crystal  symmetry  theory  remark  a-axis lattice thermal conductivity κ_lat at 300 K (r2SCAN+U, phonon BTE) [W m⁻¹ K⁻¹]  κ_lat,b (300 K, BTE, r²SCAN+U) [W m⁻¹ K⁻¹]  r²SCAN+U Boltzmann transport lattice thermal conductivity κ_lat along [001] at 300 K [W m⁻¹ K⁻¹]  r2SCAN+U Boltzmann-transport lattice thermal conductivity κ_l along the highest-κ direction at 300 K [W m⁻¹ K⁻¹]  orientation-averaged κ_ph at 300 K with all elements monoisotopic (Boltzmann transport, r2SCAN with a Hubbard U correction) [W m⁻¹ K⁻¹]
Mg30FeSnO32  P4/mmm  r²SCAN+U  without scattering by spins  8.54  8.54  10.22  10.22  9.31